| crystal | system | theory | Wiberg bond order from Ba to the ligand's O | highest Wiberg bond order from Ba to water |
|---|---|---|---|---|
| water-solvated [Ba(NO3)(OH)(H2O)7] complex | roughly tricapped trigonal prismatic, singlet, ligand bound by 1 O; ligand, in any protonation state: nitrate | ωB97M-V/SMD//B3LYP-D4 with no outer waters | 0.06 | 0.04 |